First-principles data

Crystal  Space group  System  Method  Remark  Result
orthorhombic SnGe<sub>2</sub>Se<sub>2</sub>Te  Cmc2<sub>1</sub>  -  r²SCAN  -  effective mass of electrons 0.30 mₑ
BaAuAl2Ge  I4mm  (100) surface, 13.3 Å film  PBEsol  -  DOS within ~0.2 eV of E<sub>F</sub> 0.446 states/eV per atom
tetragonal NbW<sub>2</sub>Mo<sub>4</sub> (1 1 0)  I4mm  11.1 Å film  N12  doubtful  DOS within ~0.2 eV of E<sub>F</sub> 0.753 states/eV per atom
trigonal BaGaGeH (11-20)  P3m1  6.5 Å film  PBEsol  -  E<sub>vac</sub> − E<sub>F</sub> 3.7 eV
monoclinic NiPtBi<sub>2</sub>O<sub>8</sub>  P2/m  -  PBEsol+SOC  -  DOS within ~0.4 eV of E<sub>F</sub> 0.317 states/eV per atom; largest atomic spin magnetic moment 1.166 μB; maximum on-site orbital magnetic moment (absolute value) 0.179 μB
monoclinic ordered In<sub>0.875</sub>Ga<sub>0.125</sub>P<sub>0.875</sub>Sb<sub>0.125</sub>  Cm  neutral In<sub>i</sub> defect, 32-atom cell, from the pure elements  r2SCAN+D4  doubtful: it includes the strain energy of another functional's geometry  formation energy E<sub>f</sub> 3.2 eV
monoclinic Ru<sub>5</sub>CuAl<sub>6</sub>  C2/m  Si<sub>Al</sub> defect (next to 6 Al, 2 Cu and 6 Ru), 1 in 12  PBEsol  -  DOS within ~0.4 eV of E<sub>F</sub> 0.449 states/eV per atom
Mg3La3Ir2Au  P-62m  (10-10) surface, 19.6 Å film  vdW-DF-cx  -  E<sub>vac</sub> − E<sub>F</sub> 1.7 eV
orthorhombic ordered Ba<sub>0.125</sub>Sr<sub>0.125</sub>Ca<sub>0.75</sub>Se  Imm2  -  LDA  doubtful: it includes the strain energy of another functional's geometry  E<sub>f</sub> -2.2 eV atom⁻¹
MgCdHgS<sub>3</sub>  -  film, in (010) orientation,, about 8 Å thick ({100} on the underlying tetragonal axes)  HSE06  -  calculated smallest direct gap 2.517 eV
tetragonal LaIrGe<sub>2</sub>Si (1 0 0)  I4mm  8.8 Å film  HSE06  -  E<sub>vac</sub> − E<sub>F</sub> 4.2 eV
beta-As2Te3  R-3m  Al substituting for Te (3-fold site), 1 in 21  r2SCAN+rVV10  -  ⟨d<sub>NN</sub>⟩ (dopant site, 3-fold coordination) 2.676 Å; volume change per atom -1.650 %
orthorhombic Lu<sub>2</sub>Cu<sub>2</sub>SrPbSe<sub>6</sub>  Amm2  -  r²SCAN  -  calculated bandgap 1.6 eV
RbYTl2Cl6  R3  -  r²SCAN  -  cell length a 7.871 Å; unit-cell parameter c 19.43 Å
rhombohedral NaLuSe<sub>2</sub> (11-20)  R-3m  10.0 Å film  HSE06  -  calculated smallest direct gap 2.628 eV
tetragonal Hf<sub>4</sub>VC<sub>5</sub>  I4/mmm  -  HSE06  -  DOS within ~0.2 eV of E<sub>F</sub> 0.207 states/eV per atom